DFT results

compound  symmetry  system  method  remark  result
HfTiN  #109  -  r²SCAN, quasi-harmonic to first order  -  average linear CTE at 300 K (r2SCAN) 5.2 ppm/K; average linear thermal expansion coefficient from 300 to 1000 K calculated with r2SCAN 6.08 ppm/K; average Grüneisen parameter at 300 K (r2SCAN) 1.16; (∂P/∂T)_V at 300 K (r2SCAN) 2.80 MPa/K
SmPdGa  Pnma  -  r²SCAN with the coupling to phonons  -  electronic specific heat coefficient γ calculated with r2SCAN 6.34 mJ/(mol K²)
Li₃Ca₂SbO₆  #12  -  r²SCAN0  -  V/N 11 Å³ per atom
Ag₂TeI₄  #87  (112) slab  r²SCAN+rVV10  -  E_surf 0.2 J/m^2
Rb₂MgSiTe₄  #121  -  DFT-r2SCAN  -  magnetic moment per atom 0.0 μ_B/atom
NaMn₃(CO₃)₄  #2  -  r²SCAN+U  the magnetic order is undecided  magnetic moment per atom 0.2 μ_B/atom
CuIrO₄  #65  -  DFT-r2SCAN  -  bulk elastic modulus 208 GPa
Sr₃Zn₈  #71  -  DFT-r2SCAN  -  ωp,mid/ωp,max (principal values) 0.99; solar absorptance of a flat surface 26 %; daylight transmittance at a film thickness of 200 nm 0.00 %; plasmonic quality factor −ε1/ε2 at 555 nm 1.44; power reflection coefficient at 555 nm 71 %; difference in %R between polarizations (λ = 555 nm) 29 points